Crystal; Space group; System; Functional; Remark; Result
Mg1 Pb1 S1 Se1; R3m, #160; -; PET-OMat-S (machine-learned potential); -; "Voigt–Reuss–Hill shear modulus 29.29 GPa; polycrystalline Young's modulus (Hill) 74.76 GPa; stiffness matrix element C11 88.04 GPa; stiffness matrix element C12 36.15 GPa; stiffness matrix element C13 39.03 GPa; stiffness matrix element C33 97.34 GPa"
Zn6S2Se3Te; Pm; -; PET-MAD-S 1.6 (machine-learned potential); -; "Voigt–Reuss–Hill shear modulus 30.09 GPa; polycrystalline Young's modulus (Hill) 77.69 GPa; Poisson's ratio νH in the Hill approximation 0.291; longitudinal sound speed in the polycrystalline material 4.503 km/s; polycrystalline transverse sound velocity 2.444 km/s; θD from the mean sound velocity 287.3 K"
Cl1 In1 S1; R3m, #160; -; PET-MAD-S 1.6+D3(BJ) (machine-learned potential); -; "Voigt–Reuss–Hill shear modulus 8.97 GPa; polycrystalline Young's modulus (Hill) 24.03 GPa; stiffness matrix element C11 61.69 GPa; stiffness matrix element C12 22.18 GPa; stiffness matrix element C13 11.85 GPa; stiffness matrix element C33 29.29 GPa"
BaBiAsO6; P312; -; SevenNet-0 (machine-learned potential); -; "Voigt–Reuss–Hill shear modulus 33.60 GPa; polycrystalline Young's modulus (Hill) 88.11 GPa; stiffness matrix element C11 164.6 GPa; stiffness matrix element C12 82.57 GPa; stiffness matrix element C13 43.79 GPa; stiffness matrix element C33 86.30 GPa"
Zn2In2N2SO; Pm; -; SevenNet-l3i5 (machine-learned potential); -; "Voigt–Reuss–Hill shear modulus 32.84 GPa; polycrystalline Young's modulus (Hill) 88.51 GPa; Poisson's ratio νH in the Hill approximation 0.347; longitudinal sound speed in the polycrystalline material 5.021 km/s; polycrystalline transverse sound velocity 2.427 km/s; θD from the mean sound velocity 320.7 K"
As4 O7 S1; P-1, #2; -; SevenNet-0+D3(BJ) (machine-learned potential); -; "Voigt–Reuss–Hill shear modulus 4.51 GPa; polycrystalline Young's modulus (Hill) 11.81 GPa; Poisson's ratio νH in the Hill approximation 0.310"
Ta5 W4; P-3m1, #164; -; PET-OMat-S (machine-learned potential); -; "Voigt–Reuss–Hill shear modulus 64.71 GPa; polycrystalline Young's modulus (Hill) 177.4 GPa; stiffness matrix element C11 310.0 GPa; stiffness matrix element C12 184.2 GPa; stiffness matrix element C13 187.1 GPa; stiffness matrix element C33 319.7 GPa"
ordered Mg0.4Cd0.6S0.4Te0.6; R3m, #160; -; MACE-MPA-0 (machine-learned potential); -; "Voigt–Reuss–Hill shear modulus 13.21 GPa; polycrystalline Young's modulus (Hill) 35.60 GPa; stiffness matrix element C11 61.27 GPa; stiffness matrix element C12 29.09 GPa; stiffness matrix element C13 25.76 GPa; stiffness matrix element C33 66.07 GPa"
ordered InGeTe0.75S0.25; Pm, #6; -; PET-OMat-S+D3(BJ) (machine-learned potential); -; "Voigt–Reuss–Hill shear modulus 17.06 GPa; polycrystalline Young's modulus (Hill) 42.99 GPa; Poisson's ratio νH in the Hill approximation 0.260"
BaIr2Cd5; Immm; -; MACE-MPA-0 (machine-learned potential); -; "Voigt–Reuss–Hill shear modulus 22.46 GPa; polycrystalline Young's modulus (Hill) 57.93 GPa; Poisson's ratio νH in the Hill approximation 0.290; longitudinal sound speed in the polycrystalline material 2.883 km/s; polycrystalline transverse sound velocity 1.569 km/s; θD from the mean sound velocity 179.0 K"
Ta4RhSn; I422; -; MACE-MPA-0 (machine-learned potential); -; "Voigt–Reuss–Hill shear modulus 43.07 GPa; polycrystalline Young's modulus (Hill) 121.5 GPa; stiffness matrix element C11 290.3 GPa; stiffness matrix element C12 208.7 GPa; stiffness matrix element C13 169.0 GPa; stiffness matrix element C33 352.8 GPa"
Co2Pt4AuPd; P4mm; -; EAM (force field); -; "Voigt–Reuss–Hill shear modulus 52.91 GPa; polycrystalline Young's modulus (Hill) 147.4 GPa; stiffness matrix element C11 344.7 GPa; stiffness matrix element C12 184.1 GPa; stiffness matrix element C13 209.4 GPa; stiffness matrix element C33 227.7 GPa"
Ga1 P1 Rh5; P4/mmm, #123; -; MACE-MPA-0 (machine-learned potential); -; "Voigt–Reuss–Hill shear modulus 80.63 GPa; polycrystalline Young's modulus (Hill) 215.7 GPa; stiffness matrix element C11 303.8 GPa; stiffness matrix element C12 189.8 GPa; stiffness matrix element C13 169.6 GPa; stiffness matrix element C33 322.1 GPa"
RhRu5; Cmmm; -; PET-OMat-S (machine-learned potential); -; "Voigt–Reuss–Hill shear modulus 174.5 GPa; polycrystalline Young's modulus (Hill) 435.0 GPa; Poisson's ratio νH in the Hill approximation 0.246; longitudinal sound speed in the polycrystalline material 6.528 km/s; polycrystalline transverse sound velocity 3.788 km/s; θD from the mean sound velocity 521.2 K"
S4 Se1 Zr1; P2/m, #10; -; rev-vdW-DF2; -; "Voigt–Reuss–Hill shear modulus 23.73 GPa; polycrystalline Young's modulus (Hill) 58.31 GPa; Poisson's ratio νH in the Hill approximation 0.229"
Ag1 Co2 Ta2; P4/mbm, #127; -; PET-OMat-S (machine-learned potential); -; "Voigt–Reuss–Hill shear modulus 71.08 GPa; polycrystalline Young's modulus (Hill) 189.2 GPa; stiffness matrix element C11 254.3 GPa; stiffness matrix element C12 142.5 GPa; stiffness matrix element C13 152.9 GPa; stiffness matrix element C33 279.5 GPa"
C18H14N2O2Se2; P2_1/c, #14; -; rVV10; -; "Voigt–Reuss–Hill shear modulus 5.89 GPa; polycrystalline Young's modulus (Hill) 15.84 GPa; Poisson's ratio νH in the Hill approximation 0.345"
C24H15NF6O8S8; P-1, #2; -; rVV10; -; "Voigt–Reuss–Hill shear modulus 10.90 GPa; polycrystalline Young's modulus (Hill) 29.04 GPa; Poisson's ratio νH in the Hill approximation 0.332"
ordered Mg0.5Cd0.5B2; Cm, #8; -; PET-MAD-S 1.6 (machine-learned potential); -; "Voigt–Reuss–Hill shear modulus 83.75 GPa; polycrystalline Young's modulus (Hill) 211.5 GPa; highest zone-center phonon frequency of the computed cell 820.6 1/cm; ΔE relative to the Pmmm configuration -7.117 meV atom⁻¹; Poisson's ratio νH in the Hill approximation 0.263; longitudinal sound speed in the polycrystalline material 7.312 km/s"
Ba6 Mn1 Ni1; P-31c, #163; -; PET-OMat-S (machine-learned potential); not the ground state; "Voigt–Reuss–Hill shear modulus 8.62 GPa; polycrystalline Young's modulus (Hill) 20.64 GPa; stiffness matrix element C11 23.77 GPa; stiffness matrix element C12 4.79 GPa; stiffness matrix element C13 5.73 GPa; stiffness matrix element C33 22.06 GPa"
ordered Mg0.25Cd0.25Zn0.25Hg0.25Se; Pmm2, #25; -; PET-OMAD-S (machine-learned potential); -; "Voigt–Reuss–Hill shear modulus 16.01 GPa; polycrystalline Young's modulus (Hill) 43.53 GPa; Poisson's ratio νH in the Hill approximation 0.359; longitudinal sound speed in the polycrystalline material 3.586 km/s; polycrystalline transverse sound velocity 1.679 km/s; θD from the mean sound velocity 189.3 K"
Ca1 Cd1 H1 P1; R-3m, #166; at the lattice parameters of CaZnPH; r²SCAN; -; "Voigt–Reuss–Hill shear modulus 47.53 GPa; polycrystalline Young's modulus (Hill) 121.5 GPa; stiffness matrix element C11 174.4 GPa; stiffness matrix element C12 81.33 GPa; stiffness matrix element C13 57.69 GPa"
Mg4Bi3SbO14; C2/m; -; SevenNet-l3i5 (machine-learned potential); -; "Voigt–Reuss–Hill shear modulus 53.11 GPa; polycrystalline Young's modulus (Hill) 138.3 GPa; Poisson's ratio νH in the Hill approximation 0.302; longitudinal sound speed in the polycrystalline material 5.444 km/s; polycrystalline transverse sound velocity 2.899 km/s; θD from the mean sound velocity 412.5 K"
Al1 Li1 Se4 Zn2; I-4, #82; -; PET-MAD-S 1.6 (machine-learned potential); -; "Voigt–Reuss–Hill shear modulus 25.73 GPa; polycrystalline Young's modulus (Hill) 65.94 GPa; stiffness matrix element C11 71.78 GPa; stiffness matrix element C12 39.86 GPa; stiffness matrix element C13 38.87 GPa; stiffness matrix element C33 73.75 GPa"
B2 Bi1 K1 O6; R-3, #148; -; GGA-PBEsol; -; "Voigt–Reuss–Hill shear modulus 28.53 GPa; polycrystalline Young's modulus (Hill) 72.33 GPa; stiffness matrix element C11 136.0 GPa; stiffness matrix element C12 33.23 GPa; stiffness matrix element C13 31.49 GPa"
Ti4CoCu8Al3; P4/mmm; -; EAM (force field); doubtful: it relaxed to a cell whose proportions differ from the given one's by over 8%; "Voigt–Reuss–Hill shear modulus 29.37 GPa; polycrystalline Young's modulus (Hill) 79.13 GPa; stiffness matrix element C11 128.8 GPa; stiffness matrix element C12 62.56 GPa; stiffness matrix element C13 82.53 GPa; stiffness matrix element C33 83.80 GPa"
NbMn8Fe3; P3m1; -; SevenNet-l3i5 (machine-learned potential); -; "Voigt–Reuss–Hill shear modulus 85.73 GPa; polycrystalline Young's modulus (Hill) 229.7 GPa; stiffness matrix element C11 381.2 GPa; stiffness matrix element C12 201.9 GPa; stiffness matrix element C13 160.1 GPa; stiffness matrix element C33 349.3 GPa"
Gd4Fe3CoSi4; I-42m; -; PET-OMat-S (machine-learned potential); -; "Voigt–Reuss–Hill shear modulus 43.13 GPa; polycrystalline Young's modulus (Hill) 103.3 GPa; stiffness matrix element C11 188.7 GPa; stiffness matrix element C12 10.26 GPa; stiffness matrix element C13 33.79 GPa; stiffness matrix element C33 52.84 GPa"
Ag2 Co1 Ni2 Rh1; Cm, #8; -; MACE-MPA-0 (machine-learned potential); -; "Voigt–Reuss–Hill shear modulus 49.22 GPa; polycrystalline Young's modulus (Hill) 132.2 GPa; Poisson's ratio νH in the Hill approximation 0.343; longitudinal sound speed in the polycrystalline material 4.582 km/s; polycrystalline transverse sound velocity 2.239 km/s; θD from the mean sound velocity 311.0 K"
Au5 Mn1 Sb1; P4/mmm, #123; -; MACE-MPA-0 (machine-learned potential); -; "Voigt–Reuss–Hill shear modulus 16.87 GPa; polycrystalline Young's modulus (Hill) 47.52 GPa; stiffness matrix element C11 101.8 GPa; stiffness matrix element C12 72.69 GPa; stiffness matrix element C13 80.30 GPa; stiffness matrix element C33 113.8 GPa"
Ge2 Si1; C222_1, #20; -; r²SCAN; -; "Voigt–Reuss–Hill shear modulus 60.70 GPa; polycrystalline Young's modulus (Hill) 141.5 GPa; Poisson's ratio νH in the Hill approximation 0.166; Vickers hardness (empirical model) 9.165 GPa; longitudinal sound speed in the polycrystalline material 5.609 km/s"
Cu1 I6 Na1; P-1, #2; at the lattice parameters of NaAuI6; PET-OMAD-S (machine-learned potential); -; "Voigt–Reuss–Hill shear modulus 3.63 GPa; polycrystalline Young's modulus (Hill) 9.21 GPa; Poisson's ratio νH in the Hill approximation 0.268; longitudinal sound speed in the polycrystalline material 1.637 km/s; polycrystalline transverse sound velocity 0.921 km/s; θD from the mean sound velocity 88.37 K"